DFT results

GaN(0001), with OH on three in four of the top Ga atoms and H$_{2}$O on the rest, reaction O-H* + ZnEt2 → O-ZnEt* + C2H6 (first ligand exchange), surface cell area 1.05 nm² / ωB97M-V//r2SCAN+rVV10 (remark: not checked against measurements; other bonds change too; the polar slab has an unscreened field) / ΔE$_{rxn}$ from the separated reactants to the separated products -2.46 eV / energy of reaction from isolated reactants to adsorbed products, before any product desorbs -2.71 eV / desorption energy of the gaseous product 0.25 eV
hydroxylated wurtzite ZnO(10$\bar{1}$0) with 3.0 singly coordinated (terminal) OH, 3.0 bridging OH and 3.0 H$_{2}$O per nm², reaction O-H* + Ta(NMe2)5 → O-Ta(NMe2)4* + HNMe2 (first ligand exchange), surface cell area 1.34 nm² / HSE06-D3(BJ)//r2SCAN+rVV10 (remark: r2SCAN+rVV10 missed its lab check on barriers; a barrierless path may exist; crowded by its periodic images) / surface reaction barrier from the adsorbed reactant, E$_{act}$ 0.08 eV / transition-state energy relative to the separated reactants -0.89 eV / activation energy of the reverse reaction starting from the adsorbed products 0.30 eV
(111) surface of germanium with every outermost atom terminated by a single hydrogen atom, etch step (*Ge)SiCl3 + HCl(g) → *GeH + SiCl4(g) (HCl breaking the last Si-Ge back bond), 1.25 nm² supercell / transition-state theory on r2SCAN+rVV10 (remark: this method missed its lab check on barriers) / log10 of the elementary-step rate per free surface site in s⁻¹ from the gas at p = 1 Torr and T = 25 °C -26.1 / log10 of the elementary-step rate per free surface site in s⁻¹ from the gas at p = 1 Torr and T = 250 °C -13.7 / log10 of the elementary-step rate per free surface site in s⁻¹ from the gas at p = 1 Torr and T = 600 °C -7.0 / log base 10 of the per-second reaction rate constant of the adsorbed species at 25 °C -20.7 / log base 10 of the per-second reaction rate constant of the adsorbed species at 250 °C -7.3
ruthenium aluminide (RuAl) (Pm$\bar{3}$m), Os on the Al site (OsAl), element-rich limits at μ$_{i}$ = μ$_{i}$(pure element) or where a vacancy formation energy reaches zero, other compounds neglected / optB86b-vdW on r2SCAN geometries (remark: not checked against measurements) / solution energy of Os under Ru-rich conditions, relative to bulk Os 0.85 eV / solution energy of Os under Al-rich conditions, relative to bulk Os 2.10 eV
MgZnO2 (Pmc21) with Ta on 6.25% of the Mg sites (1.3×10²¹ cm⁻³), ordered alloy, periodic array of neutral dopants, at the undoped r2SCAN lattice, site symmetry 1, no spin-orbit coupling / HSE06 on r2SCAN geometries (remark: not checked against measurements; another form is close in energy, and other methods may prefer it) / rigid-band E$_{F}$ − E$_{CBM}$ of the pure host at equal electron concentration 1.103 eV / rigid-band DOS at E$_{F}$ of the host at the same n-type carrier concentration 2.2e+21 per eV per cm³
Ge segregated at the Σ5 (310)[001] symmetric tilt grain boundary in fcc Rh, area per solute atom of 0.91 nm² / r²SCAN (remark: not checked against measurements) / E(solute at its most stable site on either fracture surface) − E(solute on a substitutional site in bulk Rh) -1.60 eV
amorphous Al$_{2}$O$_{3}$ surface model (OH coverage = 7.2 nm⁻²), gain peak (mostly the O-H stretch of hydrogen-bonded OH bonded to two Al) in the infrared difference spectrum (after less before, reacting groups only, field normal to the surface, 20 cm-1 line width) of the step O-H* + HfCl4 → O-HfCl3* + HCl, 1.1 nm² supercell / r2SCAN+rVV10 (remark: such values missed their lab check in r2SCAN+rVV10; one small patch, and a learned potential made the glass; other bonds also changed, which the equation doesn't show; the product may have lower forms) / ω$_{harm}$ 3485 cm-1
an extra H atom in amorphous W36Si14N50, mean over cells / r²SCAN (remark: not checked against measurements; a learned potential made the glass) / zero-point correction to the activation energy of permeation from H$_{2}$ gas 0.05 eV
O/Ir(111) at θ = 1/4 ML, fcc hollow sites, (2×2), band of the O-H stretch of weakly hydrogen-bonded OH bonded to two Ir (one mode per cell) at the reacting site after the step Ru(EtCp)2 → C14H17Ru* + H* (Ru(EtCp)2 dissociates at a C-H bond of an ethyl's CH3), 1.0 nm² supercell / PBEsol (remark: such values missed their lab check in r2SCAN+rVV10; the product may have lower forms) / ω$_{harm}$ 3463 cm-1
amorphous InGaZnO4 with 6.9 OH per nm², band of the In-O stretch of OH bonded to Al and In (mixed with the bend of OH bonded to Al and In; the higher in wavenumber of 2 such; one mode per cell) at the reacting site before the step O-H* + O-AlMe2* → (O)2AlMe* + CH4 (earlier: AlMe3 monomer binds at O-H and loses Me as CH4), 1.2 nm² cell / r2SCAN+rVV10 (remark: such values missed their lab check in r2SCAN+rVV10; one small patch, and a learned potential made the glass; noisy force constants) / ω$_{harm}$ 407 cm-1 / ν̃_harm with H replaced by ²H 386 cm-1
clean Pd(111), Al atom (in C2H6Al; bonded to 2 C, and to 3 Pd of the surface) of the adsorbed product of the step AlMe3 → AlMe2* + Me*, 0.95 nm⁻² coverage / RPBE ΔSCF on r2SCAN+rVV10 geometries (remark: its lab check passed, but had no case like this; its calibration, in a metal, may not carry over; the product may have lower forms) / Al 2p3/2 BE (vs. E$_{F}$, one-point calibration to experiment) 72.63 eV
HfO$_{2}$ (polar orthorhombic Pca2₁) doped with Y on 6.25% of the cation sublattice and charge-balanced by vacancies on 1.56% of O sites, (111) film, 0% biaxial strain, Hf$_{30}$Y$_{2}$O$_{63}$ SQS cell, homogeneous polarization switching via Pbcm with O crossing the cation planes / r²SCAN (remark: not checked against measurements) / ferroelectric switching energy barrier 176.2 meV per formula unit / energy of the switched state relative to the initial state, with the dopant sites unchanged 3.3 meV per formula unit / switched charge density along c divided by two (P$_{s}$) 68.5 μC/cm2
the aqueous cleavage of the Si-O bond of Si(NH2)(OH)2-OSiH3 (a cluster model of silicon oxynitride) by HO2⁻ (keeping its O-O bond), 3 further explicit waters, etchant at 1 mol/L, associative path / ωB97M-V/SMD//B3LYP-D4 (remark: this method missed its lab check) / ΔE$_{el}$(separated reactants → reactant complex) -79.9 kJ/mol / electronic energy of TS1 (Si–O bond formation and H transfer) relative to the separated reactants -32.4 kJ/mol / electronic energy change from the separated reactants to the first intermediate (adduct) -70.5 kJ/mol / electronic energy ΔE of the second TS (transfer of H) measured from the separated reactants -55.7 kJ/mol / electronic energy of the addition intermediate Int2 relative to the separated-reactant asymptote -80.4 kJ/mol / relative electronic energy of TS3 (Si–O bond forming, separated reactants = 0) -49.6 kJ/mol
clean Ta(110), surface Ta atom (bonded to 10 Ta, and to 3 C and Ru of the adsorbate; 0.1 Å above the adsorbate-free surface's top heavy atom) beside reacted Ru(EtCp)2 (split into C14H17Ru (on Ta) and H (on Ta)), 0.81 nm⁻² coverage / RPBE ΔSCF on r2SCAN+rVV10 geometries (remark: its lab check passed, but had no case like this; other products may be lower) / Ta 4f7/2 BE (vs. E$_{F}$, one-point calibration to experiment) 22.20 eV / Ta 4f7/2 binding energy shift relative to the substrate peak 0.63 eV
indium phosphide (InP) (F$\bar{4}$3m), periodically ordered alloy containing 1 Sn_In per 8 In lattice sites, neutral In$_{7}$SnP$_{8}$ supercell, space group F$\bar{4}$3m, (111)[11$\bar{2}$] shear, all other stress components relaxed / r²SCAN / normal strain ε$_{n}$ across the shear plane at γ = 1.4% 0.0 % / normal strain ε$_{n}$ across the shear plane at γ = 3.5% 0.1 % / normal strain ε$_{n}$ across the shear plane at γ = 7% 0.5 % / normal strain ε$_{n}$ across the shear plane at γ = 10.5% 0.6 % / normal strain ε$_{n}$ across the shear plane at γ = 14% 0.7 % / normal strain ε$_{n}$ across the shear plane at γ = 17.5% 0.5 %
amorphous InGaO_x (In/Ga = 1/2), Ga atom (bonded to 5 O; 2.80 Å from the defect) at interstitial H (charge -1; as a hydroxyl; nearest metals Ga at 2.4 Å, Ga at 2.5 Å, Ga at 2.7 Å, Ga at 2.8 Å and In at 3.2 Å) / LAK on r2SCAN geometries (remark: such values missed their lab check; a learned potential made the glass; it may ionize in a larger cell; metals trap two of the electrons, and in HSE06 such forms are almost never as stable as charge +1) / C_Q (e²qQ/h) of ⁷¹Ga -22.9 MHz
vanadium aluminum carbide (V$_{2}$AlC) (P6$_{3}$/mmc), N at a vacancy trap on the V sublattice, N adjacent to 3 Al and 2 V, including the cost of creating the vacancy, NH$_{3}$ as N source with H$_{2}$ as by-product, elemental reservoir for the removed V / r2SCAN+rVV10 on rescaled r2SCAN geometries (remark: not checked against measurements) / solution energy without ZPE correction 3.84 eV / impurity solution energy after r2SCAN zero-point correction 3.43 eV
(101)-oriented alpha-cristobalite SiO$_{2}$ with 4.9 Q3 Si-OH surface sites per nm², band of the Si-O stretch of OH bonded to Hf and Si (mixed with the motion of the slab's own bonds; one mode per cell) at the reacting site after the step B-O-H* + HfCl4 → B-O-HfCl3* + HCl (earlier: BCl3 binds at O-H and loses Cl as HCl, then H2O replaces the grafted group's Cl with OH, releasing HCl (twice)), 1.6 nm² supercell / r2SCAN+rVV10 (remark: such values missed their lab check in r2SCAN+rVV10; the product may have lower forms) / ω$_{harm}$ 879 cm-1
aqueous Ga(OH)$_{2}$(H$_{2}$O)-PH$_{2}$ + H$_{3}$PO$_{4}$ reaction (Ga–P cleavage, GaP cluster model), 6 extra explicit H2O, [etchant] = 1 M, incoming ligand coordinates to the metal first / r2SCAN-D4/SMD//B3LYP-D4 (remark: this method missed its lab check; includes the metal's uptake of water; the metal may hold too few waters) / reactant-complex free energy at 25 °C, referenced to the free reactants -30.8 kJ/mol / Gibbs free energy change at 25 °C from the separated reactants to transition state 1 (Ga-O bond-forming step) -0.8 kJ/mol / ΔG(INT1) at 25 °C relative to separated reactants (scissile bond intact, incoming non-water ligand coordinated to the metal) -43.2 kJ/mol / free energy of the hydrogen-transfer transition state TS2 with respect to the isolated reactants at 25 °C 9.4 kJ/mol / second-intermediate free energy referenced to the free reactants (bond not yet broken, entering group other than water bonded to the metal, 25 °C) -30.7 kJ/mol / product-complex free energy at 25 °C, referenced to the free reactants -47.1 kJ/mol
nickel monoaluminide (NiAl) (Pm$\bar{3}$m), complex of substitutional Ru_Ni with off-centre O_Ni, structure type: CsCl, supercell: 108 sites, pair distance: 4.04 Å, site-to-site distance: 2.86 Å, shared host neighbors: none, O coordination: 4 Al + 1 Ni / RPBE on rescaled r2SCAN geometries (remark: not checked against measurements; may include binding to the vacancy beside O) / pair binding energy (positive when binding is favorable) -0.001 eV
TaCp2 adsorbed on N-terminated ε-TaN(10-11) / rev-vdW-DF2 / minimum bond length from adsorbed-species tantalum to surface nitrogen 2.09 angstrom / minimum Ta-Ta bond length between adsorbate and surface 2.87 angstrom / minimum bond length from adsorbed-species carbon to surface tantalum 2.34 angstrom / minimum bond length from adsorbed-species carbon to surface nitrogen 1.48 angstrom / longest intra-adsorbate Ta-C bond length 2.52 angstrom / maximum C-C bond length within the adsorbate 1.59 angstrom
a regular O atom near the interface of SiO2 on the polar faces of 4H-SiC, 2.5 Å into the amorphous SiO2 from interface 2, the C face, (000-1), of 4H-SiC against SiO2, total charge +1, reaction: H in a bond of the channel → H on the interface's O / r²SCAN (remark: one path at one site in one model; the bonds that change differ from those named; may include a change elsewhere in the stack; not checked against measurements) / E$_{TS}$ − E$_{IS}$ 1.57 eV / back-reaction barrier, E$_{b}$,rev 1.77 eV / energy difference between final and initial states, E$_{f}$ − E$_{i}$ -0.20 eV
initially clean asymmetric-dimer Si(100)-p(2×2) with Br added to a coverage of 3.4 × 10¹⁴ atoms/cm², recoil ejection of SiBr from the surface, COM kick to SiBr along the outward normal, E$_{recoil}$ = 17.28 eV, 3 Si-Si bonds to slab, group's Si at depth 2.08 Å from topmost atom, A$_{cell}$ = 1.18 nm², T = 0 K, one run / r2SCAN molecular dynamics / force on the SiBr group directed back towards the surface at 77.08 fs 0.91 eV/Å / force on the SiBr group directed back towards the surface at 90.42 fs 0.38 eV/Å / force on the SiBr group directed back towards the surface at 103.6 fs 0.15 eV/Å
Sc/H co-substituted polar orthorhombic Hf$_{0.5}$Zr$_{0.5}$O$_{2}$, Sc at 3.12% of the cation sublattice and H at 1.56% of the anion sublattice, relaxed lattice parameters and positions (zero stress), one Zr$_{16}$Hf$_{15}$ScO$_{63}$H SQS, no configurational averaging / r2SCAN+rVV10 / effective CN of Sc 6.9 / mean bond distance of Sc to its bonded neighbours 2.150 angstrom / effective CN of Hf 6.8 / mean bond distance of Hf to its bonded neighbours 2.131 angstrom / effective CN of Zr 6.8 / mean bond distance of Zr to its bonded neighbours 2.144 angstrom